Computed values

Crystal & Space group & Functional & Onset of direct absorption at 1 per μm [eV] & Computed onset above band gap [eV] & Onset of direct absorption at 10 per μm [eV] & Direct absorption at 589 nm [per μm] & Efficiency of an ideal solar cell 0.5 μm thick by direct absorption [%] \\
\hline
K3Sn5Cl3F10 & Cmcm & r2SCAN+rVV10 shifted to the HSE06 gap & 4.28 & 0.30 & 4.36 & 0.00 & 0.0 \\
PbMnInCl5 & C2/c & r2SCAN+U+rVV10 shifted to the HSE06 gap & 4.20 & 0.12 & 4.41 & 0.00 & 0.0 \\
LaAl4Am3O12 (lanthanum aluminum americium oxide) & C2 & r2SCAN shifted to the HSE06 gap & 2.98 & 0.28 & 3.07 & 0.00 & 4.3 \\
BiSbO3 & C2/c & r2SCAN shifted to the HSE06 gap & 3.46 & 0.39 & 3.70 & 0.00 & 1.4 \\
CsNiRhBr6 (cesium nickel rhodium bromide) & P312 & r2SCAN+U+rVV10 shifted to the HSE06 gap & 3.13 & 0.05 & 3.18 & 0.00 & 3.2 \\
Tl2Sr2NpO6 & C2/m & r2SCAN shifted to the HSE06 gap & 4.29 & 1.02 & 4.67 & 0.00 & 0.2 \\
Sr3Ga2ZrO8 (strontium gallium zirconium oxide) & P-3m1 & r2SCAN shifted to the HSE06 gap & 5.19 & 0.07 & 6.06 & 0.00 & 0.0 \\
Fr2CdBr2Cl2 & I4/mmm & r2SCAN+rVV10 shifted to the HSE06 gap & 4.32 & 0.31 & 5.10 & 0.00 & 0.0 \\
GaHCl2 & C2/c & r2SCAN+rVV10 shifted to the HSE06 gap & 6.32 & 0.13 & 6.46 & 0.00 & 0.0 \\
ScPaVO6 (scandium protactinium vanadium oxide) & C2 & r2SCAN shifted to the HSE06 gap & 2.84 & 0.02 & 2.99 & 0.00 & 4.6 \\
AlS (aluminum sulfide) & C2/m & r2SCAN+rVV10 shifted to the HSE06 gap & 3.82 & 1.21 & 4.02 & 0.00 & 0.3 \\
C8H8O5 & P-1 & r2SCAN+rVV10 shifted to the HSE06 gap & 4.68 & 0.00 & 4.73 & 0.00 & 0.0 \\
C8H5BrO3 & P21/c & r2SCAN+rVV10 shifted to the HSE06 gap & 3.11 & 0.01 & 3.21 & 0.00 & 3.4 \\
CsAg2AuS2 (cesium silver gold sulfide) & C2/m & r2SCAN+rVV10 shifted to the HSE06 gap & 3.15 & 0.58 & 3.30 & 0.00 & 2.8 \\
CeZrGe2O8 & I-4m2 & r2SCAN shifted to the HSE06 gap & 3.80 & 0.01 & 3.93 & 0.00 & 0.3 \\
ordered Ba0.5Sr0.5MoO4 & I-4m2 & r2SCAN shifted to the HSE06 gap & 5.53 & 0.12 & 5.89 & 0.00 & 0.0 \\